C49-TiSi2, (100) surface plane, film thickness 7.0 Å
functional: LDA
density of electronic states g(E) within roughly 0.2 eV on either side of the Fermi level: 0.577 states/eV per atom

Mg3Ag [Immm, No. 71]
functional: EAM (force field)
remark: doubtful: it relaxed to a cell whose proportions differ from the given one's by over 8%
volume per atom: 21.2 Å³ per atom

antifluorite Be2B, Si atom occupying a Be lattice site, site fraction 1/32
functional: PBEsol
remark: doubtful: it includes the strain energy of another functional's geometry
energy of substitution: -1.10 eV

ordered Sn0.25Ge0.25Si0.5O2 [Cmm2, No. 35], neutral Si vacancy defect (site 2 of 2), 24 atoms per supercell
functional: r²SCAN
mean outward NN displacement Δr around the defect: 0.134 Å
greatest distance moved by any host atom: 0.224 Å